Calculated properties

[PBE+D3(BJ)] Al4B4N4As3P [P-6m2]: theoretical density = 3.259 g/cc, nearest-neighbor distance averaged over all atoms = 1.852 angstrom, a = 6.461 angstrom, c = 6.525 angstrom, average nearest-neighbor distance around As (CN = 3) = 1.886 angstrom, average nearest-neighbor distance around P (CN = 3) = 1.805 angstrom
[r2SCAN+D3(BJ)] Te2Se [C2]: theoretical density = 5.880 g/cc, nearest-neighbor distance averaged over all atoms = 2.634 angstrom, average nearest-neighbor distance around Te (CN = 2) = 2.727 angstrom, average nearest-neighbor distance around Se (CN = 2) = 2.634 angstrom
[r²SCAN] Li4TaNb3O12 [R3]: theoretical density = 5.350 g/cc, nearest-neighbor distance averaged over all atoms = 1.920 angstrom, a = 5.133 angstrom, c = 27.72 angstrom, average nearest-neighbor distance around Nb (CN = 6) = 2.003 angstrom, average nearest-neighbor distance around Ta (CN = 6) = 2.002 angstrom
[PBE] HfGeSi2O8 [I-4m2]: theoretical density = 5.769 g/cc, nearest-neighbor distance averaged over all atoms = 1.710 angstrom, a = 6.445 angstrom, c = 6.032 angstrom, average nearest-neighbor distance around Hf (CN = 8) = 2.174 angstrom, average nearest-neighbor distance around Ge (CN = 8) = 2.136 angstrom
[PBEsol] monoclinic Ba2O6SSe [Pm]: theoretical density = 4.860 g/cc, nearest-neighbor distance averaged over all atoms = 1.853 angstrom, a = 4.642 angstrom, unit-cell edge length b = 5.532 angstrom, c = 6.689 angstrom, lattice angle β of the conventional cell = 106.6 °
[r²SCAN] SiGeO4 [C2221]: theoretical density = 3.181 g/cc, nearest-neighbor distance averaged over all atoms = 1.640 angstrom, a = 7.035 angstrom, unit-cell edge length b = 7.043 angstrom, c = 6.941 angstrom, average nearest-neighbor distance around Si (CN = 4) = 1.621 angstrom
[r²SCAN] tetragonal ordered CsPbBr0.5Cl2.5 [I4/mmm]: theoretical density = 4.173 g/cc, nearest-neighbor distance averaged over all atoms = 3.083 angstrom, a = 8.014 angstrom, c = 11.62 angstrom, average nearest-neighbor distance around Br (CN = 2) = 2.967 angstrom, average nearest-neighbor distance around Cl (CN = 2) = 2.835 angstrom
[PBE] orthorhombic ordered AlSb0.5As0.5 [Pmc21]: theoretical density = 3.893 g/cc, nearest-neighbor distance averaged over all atoms = 2.540 angstrom, a = 4.219 angstrom, unit-cell edge length b = 7.307 angstrom, c = 6.937 angstrom, average nearest-neighbor distance around Sb (CN = 4) = 2.675 angstrom
[PBE] cubic ordered Ti3Al0.75In0.25N [Im-3m]: theoretical density = 4.812 g/cc, nearest-neighbor distance averaged over all atoms = 2.242 angstrom, a = 8.293 angstrom, average nearest-neighbor distance around Al (CN = 12) = 2.922 angstrom, average nearest-neighbor distance around In (CN = 12) = 2.962 angstrom
[r²SCAN] trigonal Cl9Cs3Pb2Sr [P-3m1]: theoretical density = 3.689 g/cc, nearest-neighbor distance averaged over all atoms = 3.066 angstrom, a = 8.029 angstrom, c = 9.835 angstrom, average nearest-neighbor distance around Pb (CN = 6) = 2.842 angstrom, average nearest-neighbor distance around Sr (CN = 6) = 2.833 angstrom
[PBE] cubic ordered Al0.125In0.125Ga0.75Sb [F-43m]: theoretical density = 5.184 g/cc, nearest-neighbor distance averaged over all atoms = 2.701 angstrom, a = 12.53 angstrom, average nearest-neighbor distance around Al (CN = 4) = 2.711 angstrom, average nearest-neighbor distance around In (CN = 4) = 2.799 angstrom
[PBE] monoclinic Fe3Ni2Pt [C2/m]: theoretical density = 10.81 g/cc, nearest-neighbor distance averaged over all atoms = 2.564 angstrom, a = 4.473 angstrom, unit-cell edge length b = 7.754 angstrom, c = 4.502 angstrom, lattice angle β of the conventional cell = 109.2 °
[r²SCAN] monoclinic BiGe2S5Sb [Cm]: theoretical density = 4.711 g/cc, nearest-neighbor distance averaged over all atoms = 2.467 angstrom, a = 12.39 angstrom, unit-cell edge length b = 5.517 angstrom, c = 8.692 angstrom, lattice angle β of the conventional cell = 131.0 °
[PBEsol] rhombohedral cesium tin tribromide (CsSnBr3) [R-3m]: theoretical density = 4.275 g/cc, nearest-neighbor distance averaged over all atoms = 3.117 angstrom, average nearest-neighbor distance around Sn (CN = 6) = 2.879 angstrom
[PBEsol] AgGa4 [Ccce]: theoretical density = 7.021 g/cc, nearest-neighbor distance averaged over all atoms = 2.626 angstrom, a = 5.456 angstrom, c = 5.608 angstrom, average nearest-neighbor distance around Ag (CN = 8) = 2.682 angstrom
[PBEsol] monoclinic ordered Al0.625In0.375P0.5As0.25Sb0.25 [Cm]: theoretical density = 4.152 g/cc, nearest-neighbor distance averaged over all atoms = 2.457 angstrom, a = 14.30 angstrom, unit-cell edge length b = 8.266 angstrom, c = 8.249 angstrom, lattice angle β of the conventional cell = 125.2 °
[PBE] tetragonal La2O6ScTi [I4/m]: theoretical density = 6.025 g/cc, nearest-neighbor distance averaged over all atoms = 2.115 angstrom, a = 5.622 angstrom, c = 8.139 angstrom, average nearest-neighbor distance around Ti (CN = 6) = 2.010 angstrom, average nearest-neighbor distance around Sc (CN = 6) = 2.086 angstrom
[r²SCAN] monoclinic ordered Hf0.5Ti0.5TaSi4 [Cm]: theoretical density = 7.487 g/cc, nearest-neighbor distance averaged over all atoms = 2.509 angstrom, a = 14.09 angstrom, unit-cell edge length b = 3.566 angstrom, c = 7.179 angstrom, lattice angle β of the conventional cell = 90.03 °
[PBE] triclinic ordered Sn0.5Si0.25Ge0.25O2 [P1]: theoretical density = 3.434 g/cc, nearest-neighbor distance averaged over all atoms = 1.794 angstrom, a = 5.302 angstrom, unit-cell edge length b = 5.311 angstrom, c = 9.222 angstrom, average nearest-neighbor distance around Si (CN = 4) = 1.640 angstrom
[PBEsol] monoclinic Cd4MgO6Zn [Cm]: theoretical density = 6.015 g/cc, nearest-neighbor distance averaged over all atoms = 2.044 angstrom, a = 6.076 angstrom, unit-cell edge length b = 10.53 angstrom, c = 5.482 angstrom, lattice angle β of the conventional cell = 90.07 °
[PBEsol] CsSrBrCl2 [P4mm]: theoretical density = 3.274 g/cc, nearest-neighbor distance averaged over all atoms = 3.001 angstrom, a = 5.600 angstrom, c = 6.007 angstrom, average nearest-neighbor distance around Cl (CN = 2) = 2.811 angstrom, average nearest-neighbor distance around Br (CN = 2) = 3.003 angstrom
[LDA] HfTaZr6Si8 [Pm]: theoretical density = 7.059 g/cc, nearest-neighbor distance averaged over all atoms = 2.558 angstrom, a = 6.827 angstrom, unit-cell edge length b = 3.742 angstrom, c = 10.42 angstrom, lattice angle β of the conventional cell = 90.24 °
[PBEsol] tetragonal ordered Ba0.5Sr0.5Hf0.75Zr0.25O3 [P4mm]: theoretical density = 7.454 g/cc, nearest-neighbor distance averaged over all atoms = 2.225 angstrom, a = 5.847 angstrom, c = 8.268 angstrom, average nearest-neighbor distance around Hf (CN = 6) = 2.064 angstrom, average nearest-neighbor distance around Zr (CN = 6) = 2.078 angstrom
[PBEsol] rhombohedral LiMn3O8Zn2 [R3m]: theoretical density = 5.166 g/cc, nearest-neighbor distance averaged over all atoms = 1.921 angstrom, a = 5.721 angstrom, c = 14.65 angstrom, average nearest-neighbor distance around Zn (CN = 4) = 2.009 angstrom